Calculated properties

crystal & system & theory & remark & result \\
\hline
O vacancy with 2 added H atoms near the amorphous Al$_2$O$_3$/amorphous InGaZnO$_4$ interface & d$_{int}$ = 6.6 Å (in a-InGaZnO$_4$, from interface #2) & r2SCAN & one site in one model; one charge is only metastable; the passivant doesn't stay bonded at the defect; a nearby site is lower; a lower state of another sort isn't counted; includes a wider rearrangement of the stack; an unsure charge correction; the same calculation in HSE06 missed its lab check & ε(+4/+3) − E$_{VBM}$, a-InGaZnO$_4$ 2.68 eV \\
an O vacancy with added H near the interface of amorphous SiO2 on amorphous InGaZnO4 (model 2) & 1.8 Å into the amorphous SiO2 from interface 2 & HISS & one site in one model; the passivant doesn't stay bonded at the defect; includes a wider rearrangement of the stack; its depth differs with its charge; the same calculation in HSE06 missed its lab check & ε(+3/+1) − E$_{VBM}$, a-InGaZnO$_4$ 2.57 eV \\
hydrogen interstitial close to the amorphous HfO$_2$/amorphous InGaZnO$_4$ interface & distance to interface 2 = 3.7 Å, in a-HfO$_2$, CN(O) = 1 at q = +1, CN(Hf) = 2 at q = -1 & HISS & one site in one model; one charge is only metastable; its depth differs with its charge; the same calculation in HSE06 missed its lab check & ε(+1/-1) − E$_{VBM}$, a-InGaZnO$_4$ 4.43 eV \\